Q: What does r2SCAN on HSE06 geometries give for Pt on Zr's site in monoclinic ZrO2 in P21/c (charge +1, spin 1/2, about C1 symmetry)?
A: The total net spin on oxygen atoms is 0.69 electrons, the total net spin on platinum atoms is 0.33 electrons and the total net spin on zirconium atoms is -0.01 electrons.

Task: estimate the HSE06 result for W_Ti in rutile TiO2 in P4_2/mnm (0 charge state, spin-1, near-Cs symmetry).
Answer: total net spin on oxygen atoms 0.22 electrons, total net spin on titanium atoms 1.11 electrons and total net spin on tungsten atoms 0.67 electrons

Q: What does DD-PBE0 on HSE06 geometries give for Rh on Zn's site in wurtzite ZnO in P63mc (charge 0, spin 3/2, about C3v symmetry)?
A: The total net spin on oxygen atoms is 0.61 electrons, the total net spin on rhodium atoms is 2.34 electrons and the total net spin on zinc atoms is 0.05 electrons.

Q: What does PBEsol on HSE06 geometries give for the V_Si–S_O complex in quartz (SiO2) in P3_221 (q = -1, S = 1/2, approximately C1 symmetry) (remark: this charge is never the stable one)?
A: The total net spin on oxygen atoms is 0.43 electrons, the total net spin on sulfur atoms is 0.54 electrons and the total net spin on silicon atoms is 0.04 electrons.

Task: estimate the PBEsol on HSE06 geometries result for the V_Si–V_O complex in zircon (ZrSiO4) (spin-1/2 center with charge -3, near-Cs symmetry).
Answer: total net spin on oxygen atoms 0.29 electrons, total net spin on silicon atoms 0.02 electrons and total net spin on zirconium atoms 0.69 electrons

Q: What does r2SCAN on HSE06 geometries give for the O_i–Se_Si complex in Si (spin-1/2 center with charge +1, near-Cs symmetry) (remark: probably depends on the cell's size)?
A: The total net spin on oxygen atoms is 0.01 electrons, the total net spin on selenium atoms is 0.02 electrons and the total net spin on silicon atoms is 0.97 electrons.

Q: What does DD-PBE0 on HSE06 geometries give for W_Ti in antiferrodistortive SrTiO3 (q = +1, S = 1/2, approximately C1 symmetry) (remark: some of the distortion may be the host's own)?
A: The total net spin on oxygen atoms is 0.11 electrons, the total net spin on strontium atoms is 0.02 electrons, the total net spin on titanium atoms is 0.51 electrons and the total net spin on tungsten atoms is 0.36 electrons.